DFT results

amorphous Si3N4 with 4.3 NH2 and 4.3 NH per nm², reaction [C2H3O2]* + HfCp(NMe2)3 → NMe2* + [C2H3O2]Hf(C5H5)(NMe2)2 (HfCp(NMe2)3 = (cyclopentadienyl)tris(dimethylamido)hafnium) at a full inhibitor layer of acetic acid (bound by AcOH + NH2* → C2H3O2* + NH3; 4.3 per nm²), 1.16 nm² cell, gas at 10 Pa | transition-state theory on HSE06-D3(BJ)//r²SCAN+rVV10 (remark: not checked against measurements; a higher saddle may lie on the way; its edge-sharing tetrahedra may be unusually reactive; one patch of a glass that a learned potential made; the slab has a lower form; with estimated vibrations) | log k (base 10, k in s⁻¹) for the surface reaction from the adsorbed state at 250 °C -22.2
Si0.5Ge0.5(100)-(2×1), with one H on each dimer atom, etch step (*Ge)(*GeH)(*Si)SiF + HF(g) → (*GeH)(*Si)SiF2 + *GeH (HF breaking the Si-Ge back bond), at the Si that starts bonded to F at 1.61, Si at 2.36, Ge at 2.39 and Ge at 2.46 Å, whose 2.39 Å bond breaks, 1.22 nm² cell | r²SCAN+rVV10 (remark: not checked against measurements; one random arrangement of the alloy) | ΔE_ads prior to reaction (< 0 when bound) -0.39 eV | product energy minus the sum of the isolated reactant energies -0.71 eV
gas-phase dissociative electron attachment e⁻ + ZrCpBr2 → ZrBr2 + Cp⁻ | ωB97M-V//ωB97X-D3(BJ) (remark: not checked against measurements) | thermochemical threshold at 0 K 3.03 eV
Si, pair made of a Si vacancy and a substitutional In impurity, charge -2, spin 1/2, about C2h symmetry, nucleus: Si with 3 Si at 2.34 to 2.38 Å and 1 In at 2.81 Å, 3.76 Å from the atom with the most spin, mean of 2 alike | HSE06 | net unpaired spin inside the atomic Voronoi polyhedron -0.011 electrons | spin-up minus spin-down s occupation in the atom's PAW sphere -0.004 electrons | p-projected spin magnetization within the atom's PAW sphere -0.003 electrons
transition state of the gas-phase oxygen transfer Co(CO)2(NO) + N2O → CoO(CO)2(NO) + N2, step 1 of the 2-step triplet mechanism | ωB97X-D3(BJ) (remark: spin-contaminated) | imaginary-mode wavenumber (magnitude) 267 cm-1 | Σq_Hirshfeld (atoms of reactant 1) 0.41 e | α minus β electron population on the first reactant's atoms 1.11
Ru in P6₃/mmc, stretched equally in all directions within (10-10), thickness unconstrained | r²SCAN (remark: past the first instability in r2SCAN) | ε_zz at ε_xx = ε_yy = 6% -3.4 % | ε_zz at ε_xx = ε_yy = 8% -4.4 % | ε_zz at ε_xx = ε_yy = 10% -5.5 % | ε_zz at ε_xx = ε_yy = 12% -6.7 % | ε_zz at ε_xx = ε_yy = 13% -7.5 % | ε_zz at ε_xx = ε_yy = 14% -8.4 %
subsurface interstitial N under the Rh(111) surface, the most weakly bound atom of an adsorbed layer of 10.6 N atoms/nm² (6 per cell), with the others left on the surface, most stable site up to 2.15 Å deep | rev-vdW-DF2 (remark: this method missed its lab check on pure metals; reference state: metastable, as a structure with two adatoms bonded lies lower) | ΔE vs. N(ads) -0.07 eV
isolated neutral S–Sr atom pair, lowest state identified, negative values mean the strontium end is negative | scalar-relativistic r²SCAN | dipole moment at a separation of 1.1 Å 1.05 D | dipole moment at a separation of 1.2 Å 1.44 D | dipole moment at a separation of 1.3 Å 1.08 D | dipole moment at a separation of 1.4 Å -1.27 D | dipole moment at a separation of 1.5 Å 0.19 D | dipole moment at a separation of 1.6 Å 1.45 D
dissociation of adsorbed MoOBr₄ into MoOBr₃* and Br* on Si-terminated Mo₃Si(110) | optB88-vdW//rev-vdW-DF2 (remark: this method puts whole depositions too far uphill) | reaction energy for separately adsorbed reactants and products -0.65 eV
W(C₂H₅)Cl₄* fragmentation step giving WCl₄* + C₂H₅* on an W(110) slab | r²SCAN+rVV10//rev-vdW-DF2 (remark: the same calculation in rev-vdW-DF2 missed its lab check; only an estimate, as no saddle converged) | activation barrier relative to the adsorbed reactant 0.30 eV
atomic H adsorbed on Ni(111) | r²SCAN+rVV10//rev-vdW-DF2 (remark: the same calculation in rev-vdW-DF2 missed its lab check) | reaction energy of formation from gaseous H₂ -0.60 eV
the reaction CH3C(N)NC(CH2)CHO* → CH3C(N)NC(CH2)CO* + H* on Cu(111) | optB88-vdW//rev-vdW-DF2 (remark: not checked against measurements) | reaction energy for separately adsorbed reactants and products 0.56 eV